Calculated properties

We ran rev-vdW-DF2 on the dissociation of adsorbed Hf(NH)F2 into adsorbed HfNF2 and H on the Hf/N-terminated HfN(100) surface (remark: the barrier may be too low, as DFT didn't follow the whole path) and found that its N-H distance in the transition state (breaking bond) is 1.39 Å, its magnitude of the transition state's imaginary frequency (rigid slab) is 1296 cm-1, its net Bader charge on the adsorbate in the transition state is -1.21 e and its zero-point correction to the forward barrier is -0.12 eV.

When the elementary step CHCHNH2* + * → CHCHNH* + H* on NiAl(100) with Al termination is calculated with rev-vdW-DF2, the N-H distance in the transition state (breaking bond) is 1.24 Å, the magnitude of the transition state's imaginary frequency (rigid slab) is 965 cm-1, the net Bader charge on the adsorbate in the transition state is -1.54 e and the zero-point correction to the forward barrier is -0.17 eV.

We ran rev-vdW-DF2 on the dissociation of adsorbed N2H4 into adsorbed NH2NH and H on the Ir(211) surface precovered with 1.6 MeCp ligands per nm² (1.82 nm² surface supercell) and found that its N-H distance in the transition state (breaking bond) is 1.48 Å, its magnitude of the transition state's imaginary frequency (rigid slab) is 1039 cm-1, its net Bader charge on the adsorbate in the transition state is 0.01 e and its zero-point correction to the forward barrier is -0.22 eV.

We ran rev-vdW-DF2 on the Rh(100) surface reaction between an adsorbed hfac ligand and N2H4* that produces H(hfac)* and NH2NH* (Hhfac: hexafluoroacetylacetone (enol), hfac: hexafluoroacetylacetonate) and found that its N-H distance in the transition state (breaking bond) is 1.39 Å, its O-H distance in the transition state (forming bond) is 1.15 Å, its magnitude of the transition state's imaginary frequency (rigid slab) is 590 cm-1, its net Bader charge on the adsorbate in the transition state is -0.97 e and its zero-point correction to the forward barrier is -0.12 eV.